r2SCAN on r2SCAN+rVV10 geometries predicts that a (100)-cut slab of alpha-PbO2-type GeO2 (Pbcn) with 6 cationic layers and vacuum on both sides (hkl in the 4.3 × 5.3 × 4.8 Å cell setting, 1 HF/25 Å² adsorbed on each face) (remark: not checked against measurements) has an E_surf (mean of both faces, relative to the crystal and free HF at 0 K) of 0.40 J m⁻², an energy relative to bulk rutile (P42/mnm) and isolated HF at 0 K of 213.7 meV per cation, a bulk transformation energy from rutile (P42/mnm) to the polymorph from which the slab was cut of 108.8 meV per cation and an adsorption energy per HF relative to the bare film (negative if favorable) of -2.247 eV.
HSE06 on r2SCAN+rVV10 geometries gives a T-phase (P42/nmc) Hf0.5Zr0.5O2 (112) film with 8 layers of metal ions and vacuum on both sides (indices based on a 3.6 × 3.6 × 5.2 Å unit cell, alternating Hf/Zr layers, 1 substitution(s) of 2 F for one O per 37 Å² on each side) (remark: not checked against measurements; it may have no barrier to the lower form; only metastable) an E_surf (mean of both faces, relative to the crystal and free HF and H2O at 0 K) of 0.20 J m⁻², a ΔE vs. bulk m-phase (P21/c) and free HF and H2O at 0 K of 182.4 meV per cation and a magnitude of the vacuum potential step across the slab of 0.24 eV.
LDA on r2SCAN+rVV10 geometries predicts that an isolated slab of 6 cation layers cleaved from bulk brookite TiO2 parallel to (001) (orientation given for a 9.2 × 5.4 × 5.1 Å bulk cell, 1 × 2 nitrogen atoms replacing 1 × 3 oxygen atoms per 50 Å² cell on each face) (remark: not checked against measurements) has an E_surf (mean of both faces, relative to the crystal and free NH3 and H2O at 0 K) of 2.68 J m⁻², a substitution energy relative to the bare film per 3 O replaced with 2 N, with NH3 as reactant and H2O as product (negative if favourable) of 4.198 eV and a magnitude of the vacuum potential step across the slab of 0.00 eV.
r2SCAN+rVV10 predicts that a free-standing 4-cation-layer (0001) slab of hexagonal P-3m1 La2O3 (orientation referred to a 3.9 Å × 3.9 Å × 6.1 Å cell, in-plane strain εxx = εyy = -2%, uncovered faces) (remark: not checked against measurements) has an E_surf (mean of both faces, relative to the equally strained crystal) of 0.89 J m⁻², an energy relative to the bulk hexagonal (P-3m1) phase without strain of 381.8 meV per cation, an energy of the equally strained crystal that it was cut from relative to the bulk hexagonal (P-3m1) phase without strain of 25.0 meV per cation and a magnitude of the vacuum potential step across the slab of 0.00 eV.
r2SCAN+rVV10 gives a T-phase (P42/nmc) HfO2 (112) film with 10 layers of metal ions and vacuum on both sides (bare slab, Miller indices for a 3.6 × 3.6 × 5.2 Å cell) (remark: not checked against measurements; it may have no barrier to the lower form; only metastable) an E_surf (mean of both faces) of 2.00 J m⁻², an energy with respect to the bulk monoclinic (P21/c) phase of 581.8 meV per cation and an energy relative to the most stable structure found for this film of 64 meV per cation.
r2SCAN+rVV10 on rescaled PBEsol geometries gives the (20-21) surface of Co (space group P63/mmc) (unreconstructed, terrace ending in a close pair of planes, vicinal to (10-11), lowest-energy edge termination in PBEsol, whose least coordinated atom is Co with 8 neighbours) (remark: not checked against measurements) an E_surf of 2.84 J m⁻². In the lab, Co (phase not stated) shows a mean surface energy of 1.95 J/m² (at melting point).
r2SCAN+rVV10 gives an unsupported (101) slab of rutile SnO2 (space group P42/mnm) containing 3 cation layers (clean surface) (remark: not checked against measurements) an E_surf (mean of both faces) of 1.94 J m⁻², a ΔE vs. bulk rutile (P42/mnm) of 1096.1 meV per cation and a magnitude of the vacuum potential step across the slab of 0.00 eV.
LDA on rescaled PBEsol geometries gives the (100) surface of Pt (space group Fm-3m) (unreconstructed) (remark: not checked against measurements) an E_surf of 2.41 J m⁻². As measured, Pt (Fm-3m) has a mean surface energy of 2.28 J/m² (solid at melting point).